r²SCAN+rVV10 shifted to the HSE06 gap run on Fr2PoBr4Cl2 in I4/mmm, No. 139 finished: refractive index at long wavelengths = 2.06, electronic permittivity = 4.23, refractive index at 589 nm = 2.16, birefringence at long wavelengths = 0.120, birefringence at 589 nm = 0.170, Abbe number = 12
r²SCAN+rVV10 shifted to the HSE06 gap run on Ag8Se6S in Pm-3, No. 200 finished: refractive index at long wavelengths = 3.20, electronic permittivity = 10.2, refractive index at 589 nm = 2.42, onset of direct absorption at 1 per μm = 0.80 eV, computed onset above band gap = 0.00 eV, onset of direct absorption at 10 per μm = 1.21 eV
r²SCAN shifted to the HSE06 gap run on RaInIO6 in P312 finished: refractive index at long wavelengths = 1.79, electronic permittivity = 3.20, refractive index at 589 nm = 1.82, birefringence at long wavelengths = 0.021, birefringence at 589 nm = 0.022, Abbe number = 41
r²SCAN shifted to the HSE06 gap run on Lu2Ge2O7 in P-1 finished: refractive index at long wavelengths = 1.87, electronic permittivity = 3.50, refractive index at 589 nm = 1.90, birefringence at long wavelengths = 0.026, birefringence at 589 nm = 0.026, Abbe number = 53
r²SCAN+rVV10 shifted to the HSE06 gap run on Na3CaEu2BiSb2 in Amm2, No. 38 finished: refractive index at long wavelengths = 3.00, electronic permittivity = 8.98, refractive index at 589 nm = 3.11, birefringence at long wavelengths = 0.263, birefringence at 589 nm = 0.298, onset of direct absorption at 1 per μm = 1.14 eV
r²SCAN shifted to the HSE06 gap+SOC run on Cs4SrPb3F12 in Im-3m, No. 229 finished: refractive index at long wavelengths = 1.65, electronic permittivity = 2.74, refractive index at 589 nm = 1.69, Abbe number = 25, onset of direct absorption at 1 per μm = 3.73 eV, computed onset above band gap = 0.05 eV